DFT results

Within LDA, trigonal Co₃Cu₂ intermetallic (space group P3̄m1) (remark: doubtful: it includes the strain energy of another functional's geometry) is found to have a heat of formation of 0.04 eV atom⁻¹.
Within MACE-MPA-0 (machine-learned potential), trigonal aluminum indium gallium oxide (AlIn₃Ga₄O₁₂) (space group P3̄m1) is found to have a heat of formation of -1.99 eV atom⁻¹.
Within PBEsol, triclinic AlGa₇C₂O₈ (space group P1) is found to have a heat of formation of -1.52 eV atom⁻¹.
MgCd5O6 (space group P3m1) was studied in MACE-MPA-0 (machine-learned potential), where its heat of formation equals -1.39 eV atom⁻¹.